Cu (111) on top of MnP-type PtSi (011) by r²SCAN+rVV10 → W_sep 2.83 J/m^2, adhesion work (no more than twice the surface energy of the metal) 2.83 J/m^2, contact angle 58 deg, equilibrium interfacial distance d0 1.75 Å
Ba (110) on top of CrB-type VB (111) by r²SCAN+rVV10 → W_sep 2.09 J/m^2, adhesion work (no more than twice the surface energy of the metal) 0.80 J/m^2, contact angle 0 deg, equilibrium interfacial distance d0 2.25 Å
Mo (110) (Im-3m) on HfS2 (0001) (P-3m1) by r²SCAN+rVV10 (remark: this method failed a lab check: work of separation) → W_sep 1.66 J/m^2
TiN (001) on top of Mn5Si3-type Ti5Si3 (10−10) by r²SCAN+rVV10 → W_sep 1.99 J/m^2, adhesion work (no more than twice the surface energy of the metal) 1.99 J/m^2, contact angle 83 deg, equilibrium interfacial distance d0 2.29 Å
V2B3 (010) (Cmcm) on Ag2SiS3 (001) (P2_1/c) by r²SCAN+rVV10 (remark: this method failed a lab check: work of separation) → W_sep 2.20 J/m^2
GeSe (100) (Pnma) on MoSe2 (0001) (P6_3/mmc) by r²SCAN+rVV10 → W_sep 0.42 J/m^2, closest atomic contact across the interface 3.41 Å, potential step due to the interface dipole -0.03 eV
TaSb2 (20-1) (C2/m) on AgGaTe2 (110) (I-42d) by r²SCAN+rVV10 (remark: this method failed a lab check: work of separation) → W_sep 0.72 J/m^2
TaSe3 (001) (P2_1/m) on LiPb (01-12) (R-3m) by r²SCAN+rVV10 → W_sep 0.85 J/m^2, closest atomic contact across the interface 2.66 Å, work function difference (TaSe3 minus LiPb) 1.86 eV
I41/a SrWO4(001) on Pa-3 FeS2(100) by r²SCAN+rVV10 → W_sep 1.28 J/m^2, closest atomic contact across the interface 2.10 Å, potential step due to the interface dipole -0.74 eV
BaAgSb (10-10) (P6_3/mmc) on CdZnTe2 (100) (P-4m2) [zincblende (110)] by r²SCAN+rVV10 → W_sep 0.43 J/m^2, closest atomic contact across the interface 2.68 Å, potential step due to the interface dipole -0.64 eV
Pna21 MgSiN2(100) on I41/a SrAu2O4(100) by r²SCAN+rVV10 → W_sep 3.18 J/m^2, closest atomic contact across the interface 1.47 Å, potential step due to the interface dipole 0.23 eV
Sb (0001) (R-3m) on Ag2BaSnSe4 (010) (I222) by r²SCAN+rVV10 (remark: this method failed a lab check: work of separation) → W_sep 0.28 J/m^2
Im-3m W(111) on R-3c FeBO3(0001) by r²SCAN+rVV10 (remark: this method failed a lab check: work of separation) → W_sep 2.22 J/m^2
Ni5Ge3 (100) (C2) on MoP (10-10) (P-6m2) by r²SCAN+rVV10 → W_sep 3.25 J/m^2, closest atomic contact across the interface 2.16 Å, work function difference (Ni5Ge3 minus MoP) -0.57 eV
ZrS3 (001) (P2_1/m) on RbCaF3 (110) (Pm-3m) by r²SCAN+rVV10 → W_sep 0.30 J/m^2, closest atomic contact across the interface 3.04 Å, potential step due to the interface dipole -0.34 eV
HfZrO4 (001) (P2_1) [ferroelectric hafnia (100)] on Ca3VN3 (100) (Cmcm) by r²SCAN+rVV10 → W_sep 1.69 J/m^2, closest atomic contact across the interface 2.06 Å, potential step due to the interface dipole 1.61 eV
Ni (001) on top of Sr-ended orthorhombic perovskite-type SrZrO3 (101) by r²SCAN+rVV10 (remark: this method failed a lab check: a work of adhesion's change between two substrates) → W_sep 1.49 J/m^2, adhesion work (no more than twice the surface energy of the metal) 1.49 J/m^2, contact angle 119 deg
CoCr2O4 (100) (Fd-3m) on LaCuOS (001) (P4/nmm) by r²SCAN+rVV10 → W_sep 1.94 J/m^2, closest atomic contact across the interface 1.84 Å, potential step due to the interface dipole 1.42 eV
TiSi (110) (Pnma) on Pd3Sn (100) (Pm-3m) by r²SCAN+rVV10 → W_sep 3.49 J/m^2, closest atomic contact across the interface 2.26 Å, work function difference (TiSi minus Pd3Sn) -0.92 eV
Si3Ge (112) (P-4m2) [diamond structure (110)] on NbRuSb (110) (F-43m) by r²SCAN+rVV10 → W_sep 2.54 J/m^2, closest atomic contact across the interface 2.44 Å
Ti3Al (0001) (P6_3/mmc) on CaF2 (111) (Fm-3m) by r²SCAN+rVV10 (remark: this method failed a lab check: work of separation) → W_sep 0.96 J/m^2
In (101) on top of TiO2 (110) (brookite type) by r²SCAN+rVV10 (remark: this method failed a lab check: a work of adhesion's change between two substrates) → W_sep 0.58 J/m^2, adhesion work (no more than twice the surface energy of the metal) 0.58 J/m^2, contact angle 83 deg
ScAl3 (110) (Pm-3m) on Zn2SnO4 (001) (Imma) [spinel (100)] by r²SCAN+rVV10 (remark: this method failed a lab check: work of separation) → W_sep 3.02 J/m^2
Fe (110) on top of rock salt-type VN (001) by r²SCAN+rVV10 → W_sep 2.72 J/m^2, adhesion work (no more than twice the surface energy of the metal) 2.72 J/m^2, contact angle 92 deg, equilibrium interfacial distance d0 1.72 Å